{"formula": "SiS", "sg": "Cmc21", "xc": "r2SCAN+rVV10", "G [GPa]": 22.4, "elastic modulus [GPa]": 54.1, "Poisson's ratio ν": 0.21, "ρ_calc [g/cm3]": 2.26, "bulk modulus B [GPa]": 22.4, "A^U": 4.1, "experiment": "SiS (phase not stated): density = 1.85 g/cm³"}
{"formula": "SmZn12", "sg": "I4/mmm, tetragonal", "xc": "r2SCAN meta-GGA", "imaginary part of the interband dielectric function at 0.5 eV": 60, "imaginary part of the interband dielectric function at 0.75 eV": 51, "imaginary part of the interband dielectric function at 1 eV": 41, "imaginary part of the interband dielectric function at 1.25 eV": 30, "imaginary part of the interband dielectric function at 1.5 eV": 31, "imaginary part of the interband dielectric function at 2 eV": 36}
{"formula": "Gd2CI2", "sg": "P-3m1", "xc": "HSE06 hybrid DFT", "computed VBM–CBM gap [eV]": 1.1}
{"formula": "LuCu6O8I", "sg": "Fm-3m", "xc": "r2SCAN meta-GGA", "nearest-neighbour bond length d(Cu–O) [Å]": 1.92, "nearest-neighbour bond length d(Lu–O) [Å]": 2.28, "nearest-neighbour bond length d(Cu–I) [Å]": 3.25}
{"formula": "AuIn2La3Mg3", "sg": "P-62m, hexagonal", "xc": "r2SCAN meta-GGA", "formation energy [eV atom⁻¹]": -0.6}
{"formula": "PbBrCl", "sg": "R-3m", "xc": "r2SCAN+rVV10", "nearest-neighbour bond length d(Pb–Cl) [Å]": 2.92, "nearest-neighbour bond length d(Pb–Br) [Å]": 3.04}
{"formula": "BaSr2WO6", "sg": "P21/c", "xc": "r2SCAN + spin-orbit coupling", "SOC-induced valence-band spin splitting [meV]": 0.00, "valence-band linear Rashba/Dresselhaus spin-splitting coefficient [eV Å]": 0.00, "conduction-band spin splitting [meV]": 0.00, "linear spin-splitting coefficient of the conduction band [eV Å]": 0.00}
{"formula": "Rb4Cu2BiAs", "sg": "Amm2", "xc": "r2SCAN+rVV10", "rubidium 4p occupation number per atom": 6.0, "barycentre of the filled part of the Rb 4p band referenced to the valence band edge E_v [eV]": -12.31, "copper 3d occupation number per atom": 9.8, "barycentre of the filled part of the Cu 3d band referenced to the valence band edge E_v [eV]": -2.00, "bismuth 6s occupation number per atom": 1.8, "barycentre of the filled part of the Bi 6s band referenced to the valence band edge E_v [eV]": -9.86}
{"formula": "Y2AuSn", "sg": "P21/m", "xc": "r2SCAN meta-GGA", "ε_1 at 633 nm": -1.1, "imaginary part of the dielectric constant at a wavelength of 633 nm": 18}
{"formula": "AcOPRh", "sg": "P4/nmm, tetragonal", "xc": "r2SCAN meta-GGA", "spectral reflectance R(λ) at 450 nm [%]": 30, "spectral reflectance R(λ) at 550 nm [%]": 39, "spectral reflectance R(λ) at 633 nm [%]": 31, "spectral reflectance R(λ) at 650 nm [%]": 30}
{"formula": "Cs3Sc3SnS8", "sg": "R-3m", "xc": "r2SCAN+rVV10", "effective mass of electrons in the (001) plane [m_0]": 0.25, "conduction-band effective mass along c [m_0]": 1.6}
{"formula": "CrF6Ga", "sg": "R-3, rhombohedral", "xc": "r2SCAN+U", "elastic stiffness constant C15 [GPa]": -3.7}
{"formula": "magnetoplumbite-type strontium hexaaluminate", "xc": "r2SCAN meta-GGA", "average electron effective mass [m_0]": 0.46}
{"formula": "Cs4FeO3", "sg": "P-1, triclinic", "xc": "r2SCAN+U+rVV10", "mean atomic volume [Å³ per atom]": 26}
{"formula": "H2O14PdS4", "sg": "P2_1/c, monoclinic", "xc": "r2SCAN+rVV10", "magnetic moment per atom [μB per atom]": 0.1}
{"formula": "Th2Zn", "sg": "I4/mcm, tetragonal", "xc": "r2SCAN meta-GGA", "formation energy [eV atom⁻¹]": -0.2}